Simulation summary

At the r2SCAN level, a single He atom inserted into amorphous Ru₅₀Ta₅₀ (averaged over amorphous models, bottleneck saddle of the minimum-barrier percolation path) (remark: a learned potential made the glass) shows a nearest-neighbour distance of He of 1.93 Å and a first-shell coordination number of He of 3.7.